Task: estimate the r2SCAN+D4 result for Cd3MgO4 (space group Pm-3m) (remark: doubtful: it includes the strain energy of another functional's geometry).
Answer: energy relative to the composition-weighted average of CdO and MgO in their Fm-3m forms 108.7 meV per atom

Task: estimate the HSE06 result for CdMgO2 (space group P4/mmm) (remark: doubtful: it includes the strain energy of another functional's geometry).
Answer: energy relative to the composition-weighted average of CdO and MgO in their Fm-3m forms 157.4 meV per atom